Relaxed structures from a DFT study of the etch step (*As)2(*AsBr)InBr → the surface without it + InBr(g) (InBr leaving; once the site has reacted with 1 Br2) on bare In0.5Ga0.5As(110)

They can include metastable forms and reference structures, such as a clean host or a free molecule. Learned potentials proposed many of the starting structures, and made any amorphous part.

A slab (As30BrGa15In14), relaxed in r2SCAN+rVV10 with the first 24 atoms held:
60
Lattice="10.1604 0 0 -0.0606 14.3474 0 0 0 25" pbc="T T F"
As 9.29 2.441 6
As 2.495 7.223 6.001
As 5.863 12.005 6.002
As 2.868 0.101 6.187
As 6.235 4.884 6.186
As 9.6 9.665 6.185
In 0.324 0.246 6.726
In 3.692 5.027 6.726
In 7.057 9.808 6.729
Ga 7.025 2.679 6.833
Ga 0.23 7.46 6.834
Ga 3.598 12.243 6.835
As 5.894 1.146 8.337
In 0.028 3.471 8.277
As 9.26 5.927 8.338
In 3.393 8.253 8.278
As 2.467 10.711 8.339
In 6.761 13.036 8.279
Ga 3.418 1.101 8.382
Ga 6.785 5.884 8.382
Ga -0.008 10.668 8.379
As 2.648 3.445 8.492
As 6.013 8.226 8.495
As 9.381 13.01 8.493
As 2.515 14.3 10.347
As 5.905 4.765 10.448
As 9.264 9.556 10.416
As 9.42 2.213 10.491
In 6.785 2.287 10.52
Ga 3.421 4.657 10.498
As 2.652 7.008 10.507
In 0.03 7.098 10.489
Ga 6.792 9.49 10.494
In 3.488 11.863 10.478
Ga 0.058 14.211 10.516
As 6.151 11.907 10.624
Ga -0.014 3.455 12.491
As 2.458 3.508 12.487
As 5.858 8.331 12.477
As 2.564 10.451 12.482
As 9.375 5.802 12.604
Ga 3.402 8.164 12.557
In 3.197 0.987 12.663
As 5.906 1.083 12.718
In 6.756 5.882 12.705
In -0.045 10.662 12.652
Ga 6.793 13.141 12.789
As 9.693 13.266 12.752
Ga 3.38 12.152 13.96
Ga 0.212 7.395 14.133
Ga 6.951 2.771 14.15
In 3.515 5.061 14.274
In 6.894 9.907 14.268
As 1.575 13.858 14.308
As 9.321 2.274 14.509
As 2.571 7.425 14.764
As 5.731 12.212 14.826
As 9.394 9.484 14.934
As 6.004 4.791 15.018
Br 9.905 4.104 15.962
